Computed values

formula; space group; system; functional; remark; relative total energy (R-3 phase taken as zero) [meV atom⁻¹]
S; P3221; -; r²SCAN; doubtful: it includes the strain energy of another functional's geometry; -23.33
ferroelectric LN; R3c; space group Cc before optimization; PBE; doubtful: it includes the strain energy of another functional's geometry; -15.91